DFT results

methylated a-SiO2 (SiOCH model) with 2.8 Si-CH3 and 1.4 OH per nm², reaction O-H* + SiH2I2 → O-SiH2I* + HI, supercell area 1.45 nm², p_gas = 10 Pa | transition-state theory on optB88-vdW//r2SCAN+rVV10 (remark: r2SCAN+rVV10 missed its lab check on sticking probabilities; one patch of a glass that a learned potential made; the slab may have a lower form) | log10 of the net rate per site in s⁻¹ at 150 °C, for this reaction in the absence of competing ones: -4.7 | log10 of the net rate per site in s⁻¹ at 250 °C, for this reaction in the absence of competing ones: -4.2 | log10 of the net rate per site in s⁻¹ at 350 °C, for this reaction in the absence of competing ones: -3.8 | log10 of the net rate per site in s⁻¹ at 450 °C, for this reaction in the absence of competing ones: -3.5